Within r2SCAN+rVV10, the reaction SiH4(g) → SiH3* + H* (dissociative adsorption; SiH3 goes to the P atom and H to the In atom) at two top atoms that face each other across a trough (bare In and bare P) on clean InP(110) slab (1.47 nm² cell) is found to have a TS bond length of the new Si-P bond of 2.35 Å, a TS bond length of the new H-In bond of 1.83 Å and a TS bond length of the scissile Si-H bond of 2.04 Å.